Simulation summary

* InB4NAs4 in R3m: HSE06 calculated smallest direct gap 1.004 eV
* ordered Mg0.5Cd0.25Zn0.25Se in R3m: B1WC calculated smallest direct gap 2.204 eV